r²SCAN predicts that GaCo3Ru2 (space group Cmmm, #65) has a density of states within about 0.2 eV of the Fermi level of 0.869 states/eV per atom, a spin polarisation near the Fermi level of -2.69 % and a largest spin moment on one atom of 1.375 μB.

HSE06 gives MgZnS2 (space group P-4m2) (+1.5% biaxial strain in the (001) plane, other dimensions held) (remark: without LO-TO splitting) a top optical phonon of 333 cm-1.

PBEsol predicts that Ni2B (space group I4/mcm) (+4.5% shear strain between [001] and [100]) has a density of states within about 0.2 eV of the Fermi level of 0.610 states/eV per atom, an energy relative to the unstrained cell of 5.290 meV/atom and a shear stress of 4.447 GPa.

PET-MAD-S 1.6 (machine-learned potential) gives In3AgAu2Y2Ca (space group Ima2, #46) an energy of formation of -0.74 eV/atom.

r²SCAN predicts that ZrIr2Si (space group Cmcm) (-0.75% biaxial strain in the (010) plane) has a volume of 15.4 Å³/atom.

PBEsol gives Pd12Mn3Mo (space group P4/mmm, #123) (P = 1.5 GPa) a net moment of 0.85 μB/atom.

r2SCAN+D3(BJ) gives CuLuP2Se6 (space group P-31c, #163) a hole mass (harmonic mean over directions) of 1.402 m_e.

MEAM (force field) predicts that Pd5Ni4 (space group Immm) (-1% uniaxial strain along [100]) has an energy relative to the unstrained cell of 0.784 meV/atom and a uniaxial stress, positive in tension of -1.937 GPa.